Simulation summary

[r2SCAN+U+rVV10] CsMnSeBr6 in P1: bromine 4p band centre (filled states only, valence band top at zero) = -1.96 eV
[r2SCAN+rVV10] La2AuInTe5 in Cmc21: indium 5s band centre (filled states only, valence band top at zero) = -6.04 eV, In 5p PDOS per atom integrated over occupied states = 1.8, Te 5s PDOS per atom integrated over occupied states = 1.7, tellurium 5s band centre (filled states only, valence band top at zero) = -10.99 eV, Te 5p PDOS per atom integrated over occupied states = 4.4, tellurium 5p band centre (filled states only, valence band top at zero) = -2.41 eV
[r2SCAN+rVV10] Pb3Te2I2 in C2/m: tellurium 5p band centre (filled states only, valence band top at zero) = -1.78 eV, I 5p PDOS per atom integrated over occupied states = 5.3, iodine 5p band centre (filled states only, valence band top at zero) = -2.38 eV
[r2SCAN+rVV10] Cs2Ca2US6 in C2/m: sulfur 3p band centre (filled states only, valence band top at zero) = -1.26 eV
[r2SCAN+rVV10] LuAgTe2 in P-42_1m: tellurium 5s band centre (filled states only, valence band top at zero) = -11.29 eV, Te 5p PDOS per atom integrated over occupied states = 4.6, tellurium 5p band centre (filled states only, valence band top at zero) = -2.81 eV
[r2SCAN+rVV10] Cs2TlVSe4 in I-42m: vanadium 3d band centre (filled states only, valence band top at zero) = -1.55 eV, Se 4p PDOS per atom integrated over occupied states = 4.7, selenium 4p band centre (filled states only, valence band top at zero) = -1.32 eV
[r2SCAN+rVV10] PbPdBr6 in C2/c: bromine 4p band centre (filled states only, valence band top at zero) = -1.65 eV
[r2SCAN+rVV10] CsLa2CuTeSe3 in Cmcm: selenium 4p band centre (filled states only, valence band top at zero) = -2.33 eV
[r2SCAN+rVV10] Ga2TeSeS in Cc: tellurium 5p band centre (filled states only, valence band top at zero) = -2.77 eV, Se 4p PDOS per atom integrated over occupied states = 4.5, selenium 4p band centre (filled states only, valence band top at zero) = -2.28 eV, S 3p PDOS per atom integrated over occupied states = 4.5, sulfur 3p band centre (filled states only, valence band top at zero) = -3.61 eV
[r²SCAN] AgBiS2 in I4_1/amd: sulfur 3p band centre (filled states only, valence band top at zero) = -3.27 eV
[r²SCAN] GaCrS3 in Pnma: sulfur 3p band centre (filled states only, valence band top at zero) = -2.52 eV
[r²SCAN] LiAg2AsS4 in I-42m: sulfur 3p band centre (filled states only, valence band top at zero) = -2.91 eV
[r2SCAN+rVV10] K3LaSb2Te6 in C2/m: antimony 5s band centre (filled states only, valence band top at zero) = -8.16 eV, Sb 5p PDOS per atom integrated over occupied states = 2.6, Te 5s PDOS per atom integrated over occupied states = 1.8, tellurium 5s band centre (filled states only, valence band top at zero) = -10.14 eV, Te 5p PDOS per atom integrated over occupied states = 4.7, tellurium 5p band centre (filled states only, valence band top at zero) = -1.53 eV
[r2SCAN+rVV10] KPbBiSe3 in P2_1/m: bismuth 6s band centre (filled states only, valence band top at zero) = -10.02 eV, Bi 6p PDOS per atom integrated over occupied states = 2.3, Se 4p PDOS per atom integrated over occupied states = 4.7, selenium 4p band centre (filled states only, valence band top at zero) = -1.80 eV
[r2SCAN+rVV10] SrLuCuTe3 in Cmcm: tellurium 5s band centre (filled states only, valence band top at zero) = -11.27 eV, Te 5p PDOS per atom integrated over occupied states = 4.9, tellurium 5p band centre (filled states only, valence band top at zero) = -2.84 eV
[r²SCAN] La2CuSbS5 in Cmc2_1: antimony 5s band centre (filled states only, valence band top at zero) = -8.44 eV, Sb 5p PDOS per atom integrated over occupied states = 2.3, S 3p PDOS per atom integrated over occupied states = 4.7, sulfur 3p band centre (filled states only, valence band top at zero) = -3.21 eV
[r2SCAN+rVV10] Al2Se2IBr in Cm: bromine 4p band centre (filled states only, valence band top at zero) = -2.54 eV
[r2SCAN+rVV10] In5Se5Cl in P2_1/m: chlorine 3p band centre (filled states only, valence band top at zero) = -3.44 eV
[r²SCAN] CuGeIrS4 in Imma: iridium 5d band centre (filled states only, valence band top at zero) = -3.04 eV, S 3p PDOS per atom integrated over occupied states = 4.5, sulfur 3p band centre (filled states only, valence band top at zero) = -4.02 eV
[r2SCAN+rVV10] BaThAs2 in R-3m: arsenic 4s band centre (filled states only, valence band top at zero) = -9.25 eV, As 4p PDOS per atom integrated over occupied states = 4.2, arsenic 4p band centre (filled states only, valence band top at zero) = -1.30 eV
[r2SCAN+rVV10] K2Cu2ThTe4 in C2/m: thorium 5f band centre (filled states only, valence band top at zero) = -1.68 eV, Te 5s PDOS per atom integrated over occupied states = 1.7, tellurium 5s band centre (filled states only, valence band top at zero) = -11.14 eV, Te 5p PDOS per atom integrated over occupied states = 4.8, tellurium 5p band centre (filled states only, valence band top at zero) = -2.76 eV
[r2SCAN+rVV10] FrCuPaS3 in Cmcm: sulfur 3p band centre (filled states only, valence band top at zero) = -4.01 eV
[r2SCAN+U+rVV10] Rb3PbCr2Br9 in Cm: chromium 3d band centre (filled states only, valence band top at zero) = -2.16 eV, Br 4p PDOS per atom integrated over occupied states = 5.6, bromine 4p band centre (filled states only, valence band top at zero) = -3.06 eV
[r2SCAN+rVV10] Tl3InPu2Te6 in C2/m: tellurium 5p band centre (filled states only, valence band top at zero) = -2.15 eV
[r2SCAN+rVV10] AgPH2Se2 in C2/m: selenium 4p band centre (filled states only, valence band top at zero) = -2.75 eV
[r2SCAN+rVV10] KTl2AsI6 in R3: arsenic 4s band centre (filled states only, valence band top at zero) = -10.01 eV, As 4p PDOS per atom integrated over occupied states = 2.6, I 5p PDOS per atom integrated over occupied states = 5.3, iodine 5p band centre (filled states only, valence band top at zero) = -1.33 eV
[r²SCAN] MnCr2HfS6 in R3: sulfur 3p band centre (filled states only, valence band top at zero) = -3.25 eV
[r²SCAN] Ba2Cu2PuS5 in C2/m: plutonium 5f band centre (filled states only, valence band top at zero) = -1.56 eV, S 3p PDOS per atom integrated over occupied states = 5.0, sulfur 3p band centre (filled states only, valence band top at zero) = -2.93 eV
[r2SCAN+rVV10] Rb2HgTiS4 in Fddd: sulfur 3p band centre (filled states only, valence band top at zero) = -1.93 eV
[r2SCAN+rVV10] RbCdScCl6 in P-31c: chlorine 3p band centre (filled states only, valence band top at zero) = -1.22 eV
[r2SCAN+rVV10] Cs2ZrTe3 in Cmcm: tellurium 5p band centre (filled states only, valence band top at zero) = -1.74 eV
[r2SCAN+rVV10] BiAl2Te4 in P4/nnc: tellurium 5s band centre (filled states only, valence band top at zero) = -10.58 eV, Te 5p PDOS per atom integrated over occupied states = 4.4, tellurium 5p band centre (filled states only, valence band top at zero) = -2.14 eV